tetragonal barium palladium aluminum silicide (Ba₂PdAl₄Si₃) (P4̄m2) by r²SCAN => real dielectric function ε_1(633 nm) 1.8, Im(ε) at 633 nm 16
tetragonal Nb₅B₂P (I4/mcm) by r²SCAN => interband part of Im ε(ω) at a photon energy of 0.5 eV 65, interband part of Im ε(ω) at a photon energy of 0.75 eV 51, interband part of Im ε(ω) at a photon energy of 1 eV 41, interband part of Im ε(ω) at a photon energy of 1.25 eV 32, interband part of Im ε(ω) at a photon energy of 1.5 eV 27, interband part of Im ε(ω) at a photon energy of 2 eV 23
monoclinic Ag₅Br₅F₂ (C2/m) by HSE => calculated bandgap energy 0.00 eV
tetragonal VMn₂Al₅ intermetallic (I4/mmm) by r²SCAN => d_NN(Mn–Al) 2.58 Å, d_NN(V–Al) 2.72 Å
rhombohedral sodium scandium chromium telluride (Na₃Sc₃CrTe₈) (R3̄m) by r2SCAN+rVV10 => V/N 29.2 A^3/atom
CsSrVI6 (C2) by r2SCAN+U+rVV10 => electron band mass 8.50 mₑ
monoclinic RbIn(SO₄)₂ (C2/m) by r²SCAN => energy above the convex hull 0.0 meV/atom, atomisation energy per atom 4.41 eV atom⁻¹, crystallographic density D_x 3.53 g cm⁻³
orthorhombic thallium calcium vanadium fluoride (TlCaVF₆) (Imma) by r2SCAN+U shifted to the HSE06 gap => refractive index n (λ → ∞) 1.59, optical permittivity ε_opt 2.53, RI at 589 nm 1.61, birefringence in the long-wavelength limit 0.046, birefringence Δn at 589 nm 0.048, Abbe no. 53